Calculated properties

Q: What does r2SCAN+rVV10 give for the etch step (*Si)(*SiH)2SiH + Br2(g) → (*SiH)2SiHBr + *SiBr (Br2 breaking the Si-Si back bond) on (110) surface of silicon with every outermost atom terminated by a single hydrogen atom (simulation box with 1.25 nm² in-plane area)?
A: The zero-point term in the energy of reaction, referenced to the separated reactants is 0.04 eV.

Q: What does r2SCAN+rVV10 give for the etch step XeF2(g) → F (on 1 Si) + XeF (on 1 Ge) (XeF2 breaking its Xe-F bond) on bare Si0.5Ge0.5(100), with buckled dimers (p(2×2)) (1.22 nm² cell) (remark: one random arrangement of the alloy)?
A: The zero-point term in the energy of reaction, referenced to the separated reactants is 0.04 eV.